{"formula": "HfO2(001) (monoclinic phase, bare surface)", "case": "etch step *HfF2 + HF(g) → *HfF2-F + H (on 1 O), where F is shared with Hf (HF splitting its H-F bond; once the site has reacted with 2 HF), 1.06 nm² cell", "xc": "HSE06-D3(BJ)//r2SCAN+rVV10", "remark": "not checked against measurements; other bonds change too; the surface is metastable, as it has a lower form", "reaction energy of the same dissociation from separated reactants to the lowest-energy product found (bonding may differ from the equation) [eV]": -1.47}